DFT results

Crystal; Space group; System; Theory; Remark; Result
(100)-oriented LaZnAl surface; Imm2; 6.9 Å film; HSE; doubtful: it includes the strain energy of another functional's geometry; surface energy per unit area 1.17 J/m²
YAuCuSi2; I-4m2; -; GGA-PBEsol; -; "density of states N(E) averaged over approximately E_F ± 0.2 eV 0.210 states/eV per atom; G_VRH 68.13 GPa; Hill-averaged Young's modulus 174.2 GPa; elastic constant C11 208.0 GPa; elastic constant C12 66.76 GPa; elastic constant C13 101.4 GPa"
L12 TaCo3; Pm-3m; Au substituting for Ta, 1 in 8; r²SCAN; -; "lattice parameter along the a axis 3.627 Å; average distance from the impurity site to the 12 nearest atoms 2.554 Å; relative variation of the volume per atom 2.277 %"
InSbSe₃; Cmc2₁; 2D sheet, 2 layers; SCAN; -; electron affinity 4.73 eV